Ta$_3$SbS$_8$ (#186) by r²SCAN => plasma frequency 2.52 eV, rms Fermi velocity 4.22 ×10⁵ m/s, resistivity times mean free path 33.1 ×10⁻¹⁶ Ω m², lowest plasma frequency 0.69 eV, highest plasma frequency 3.05 eV, resistivity times mean free path along best axis 22.7 ×10⁻¹⁶ Ω m²
Sn$_6$Ir$_7$Ti$_4$ (#229) by r²SCAN => electrons per atom (filled shells, Sn 5p) 2.9, band centre from the Fermi level (filled shells, Sn 5p) -4.12 eV